Simulation summary

Task: estimate the DFT-PBEsol result for Ga₂AuZr [P4/mmm] (remark: doubtful: the k-mesh, or the interpolation on it, may be too coarse).
Answer: density of electronic states g(E) within roughly 0.2 eV on either side of the Fermi level 0.358 states/eV per atom